Simulation summary

1. MnNiS4 (space group C2/m), sheet, 1 layer: r2SCAN ionization energy 5.9 eV
2. SnSc<sub>4</sub>C<sub>2</sub>Se (11-20) surface (space group #187), 8.5 Å thick layer: r²SCAN+D3(BJ)+SOC ionization energy 3.7 eV
3. AlCdCuS<sub>3</sub> (0 1 0) surface (space group #8), 7.6 Å thick layer: BEEF-vdW ionization energy 5.6 eV
4. Rb2NaIrBr6 (space group P-3m1), (10-10) surface, 19.1 Å film: PBEsol ionization energy 4.8 eV
5. Ag<sub>2</sub>GeSTe<sub>2</sub> (0 1 0) surface (space group #36), 3.6 Å thick layer: PBEsol ionization energy 5.1 eV
6. β-AlLiH<sub>4</sub> (0 0 1) surface, 10.4 Å thick layer: HSE06 ionization energy 7.3 eV
7. HfS<sub>2</sub> (space group #166), 2D sheet, thickness of 3 layers: MGGAC ionization energy 7.1 eV
8. Al<sub>2</sub>InAsSb<sub>2</sub> (0 1 0) surface (space group #44), 12.9 Å thick layer: PBEsol+SOC ionization energy 4.8 eV